First-principles data

Crystal; Symmetry; Functional; θD from elastic constants [K]
LaRh2Pt3; Cmmm; r2SCAN; 302.6
ordered Zn0.5Cd0.5O; #8; r2SCAN; 288.7
BaPdAgZn; #160; PBEsol; 197.8
Ca4AgAu2Bi; #166; r2SCAN; 178.6
Ti3GaO; #63; PBEsol; 524.1
KRhSe2; #164; PBEsol; 277.7
WMo2NbC4; #44; MACE-MPA-0 (machine-learned potential); 589.3
Al2SiS; I-42d; PBEsol; 463.5
Ba6SnGeO2; Fm-3m; LDA; 234.2
Pd8Au2Te; #12; PBEsol; 230.5
Rb2AuCl; R-3m; PBEsol; 119.2
Y2FeNiGe4; Amm2; PBEsol; 291.4
In3SbS6; #11; PBEsol; 228.7
Y2Ge3N4O3; #113; PBEsol; 513.0
BaNiO2; P3121; r2SCAN; 320.8
LaPtGe2; #63; PBEsol; 268.2